Computed values

| crystal | method | remark | result | measured |
|---|---|---|---|---|
| PtSi/Ga$_{2}$AsP(001) interface | r2SCAN with HSE06 band edges | this method failed a lab check: a barrier's change between two contacts on one III–V crystal; this method failed a lab check: a barrier's change between two nitrides or other such compounds on Si or Ge | electron barrier 1.17 eV; hole barrier 0.64 eV | - |
| VCoSi/InAlP$_{2}$(001) interface | r2SCAN with HSE06 band edges | this method failed its lab check | electron barrier 1.11 eV; hole barrier 1.12 eV | - |
| Cmce Ga(001) on I4/mmm BaO2(001) | r2SCAN+rVV10 with HSE06 band edges | this method failed a lab check: a barrier's change between two metals on one substrate | electron barrier 2.76 eV; hole barrier 1.09 eV | - |
| monolayer HfS2 on ZrSiTe | r2SCAN+rVV10 with HSE06 band edges | this method failed a lab check: a barrier's change between two contacts, against spectra | electron barrier 0.29 eV; hole barrier 1.763 eV | - |
| TaPt$_{3}$/InAs(100) interface | r2SCAN with HSE06 band edges | this method failed its lab check | electron barrier -0.29 eV; hole barrier 0.54 eV | - |
| Pm-3m FeRh(100) on top of R-3m Sr$_{2}$NI(11-20) | r2SCAN+rVV10 with HSE06 band edges | this method failed a lab check: a barrier's change between two metals on one substrate | electron barrier 1.32 eV; hole barrier 1.48 eV | - |
| Y2Au on Si(111) | r2SCAN with HSE06 band edges | this method failed its lab check | electron barrier 0.33 eV; hole barrier 0.79 eV | - |
| Sc$_{5}$Pb$_{3}$/Ge(111) interface | r2SCAN with HSE06 band edges | this method failed its lab check | electron barrier 0.46 eV; hole barrier 0.19 eV | - |
| TiH2 on β-Ga2O3(001) | r2SCAN with HSE06 band edges | this method failed its lab check | electron barrier 0.04 eV; hole barrier 4.14 eV | - |
| Sc3Si5 on Ge(111) | r2SCAN with HSE06 band edges | - | electron barrier 0.25 eV; hole barrier 0.40 eV | - |
| Imma BaAg$_{2}$(011) on top of P2$_{1}$/c La$_{2}$SiO$_{5}$(10-1) | r2SCAN+rVV10 with HSE06 band edges | this method failed a lab check: a barrier's change between two metals on one substrate | electron barrier 1.86 eV; hole barrier 4.38 eV | - |
| Ti$_{0.9}$Mg$_{0.1}$O$_{1.9}$/GaN stack | r2SCAN with hybrid band edges | a learned potential made the glass; this method failed a lab check: barrier for electrons | electron barrier 0.594 eV | - |
| Ta$_{2}$O$_{5}$/3C-SiC stack | r2SCAN with hybrid band edges | a learned potential made the glass; this method failed its lab check | electron barrier 1.154 eV; hole barrier 2.304 eV | - |
| Ir(100) contact to monolayer PtSe$_{2}$ | r2SCAN+rVV10 with HSE06 band edges | this method failed a lab check: a barrier's change between two contacts, against spectra | electron barrier 1.123 eV; hole barrier 0.618 eV | - |
| TaSi$_{2}$/CdSe(000-1) interface | r2SCAN with HSE06 band edges | this method failed a lab check: a barrier's change between two contacts on one III–V crystal; this method failed a lab check: a barrier's change between two nitrides or other such compounds on Si or Ge | electron barrier -0.11 eV; hole barrier 1.53 eV | - |
| I4/mcm CuAl2(110) on F-43m NbFeSb(110) | r2SCAN+rVV10 with HSE06 band edges | this method failed a lab check: a barrier's change between two metals on one substrate | electron barrier 0.53 eV; hole barrier 0.73 eV | - |
| CaAg/GaN(000-1) interface | r2SCAN with HSE06 band edges | this method failed its lab check | electron barrier 0.91 eV; hole barrier 2.24 eV | - |
| Rh(111)/CaMoO$_{4}$(112) | r2SCAN+rVV10 with HSE06 band edges | - | electron barrier 1.00 eV | - |
| Fm-3m NdS(100) on top of P2$_{1}$/c La$_{2}$SiO$_{5}$(010) | r2SCAN+rVV10 with HSE06 band edges | this method failed a lab check: a barrier's change between two metals on one substrate; 4f levels left out | electron barrier 1.47 eV; hole barrier 4.77 eV | - |
| Pm-3m TiIr$_{3}$(100) on top of F-43m GaSb(100) | r2SCAN+rVV10 with HSE06 band edges | this method failed a lab check: a barrier's change between two metals on one substrate | electron barrier 0.71 eV; hole barrier -0.09 eV | - |
| Pd(001)/GaPO$_{4}$(01−12) | r2SCAN+rVV10 with HSE06 band edges | - | electron barrier 2.80 eV | - |
| TiN/GaN(000-1) interface | r2SCAN with HSE06 band edges | this method failed its lab check | electron barrier 0.09 eV; hole barrier 3.06 eV | TiN on GaN: Schottky barrier for electrons 0.46 eV (single crystal, (0001) face, 273 K, n-type, sputtered contact film also contains alpha-Ti, current-voltage) |
| P63/mmc Tc(10-11) on I41/amd HfSiO4(110) | r2SCAN+rVV10 with HSE06 band edges | this method failed a lab check: a barrier's change between two metals on one substrate | electron barrier 2.47 eV; hole barrier 4.82 eV | - |
| Ga$_{0.8}$Ba$_{0.2}$O$_{1.4}$/InAs stack | r2SCAN with hybrid band edges | a learned potential made the glass; this method failed its lab check | electron barrier 1.84 eV; hole barrier 3.207 eV | - |